Simulation summary

1. ScZrZnGa (space group No. 216): r²SCAN N_3d(EF) of Sc in states/(eV·Sc atom) 0.45, N_4d(EF) of Zr in states/(eV·Zr atom) 0.67, N_3d(EF) of Zn in states/(eV·Zn atom) 0.006, N_4s(EF) of Ga in states/(eV·Ga atom) 0.023, N_4p(EF) of Ga in states/(eV·Ga atom) 0.054
2. Yb2Ru3RhSi4 (space group No. 115): r²SCAN electric field gradient (EFG) Vzz at rhodium nuclei 3.69 ×10²¹ V/m², asymmetry parameter η of the Rh EFG tensor 0.00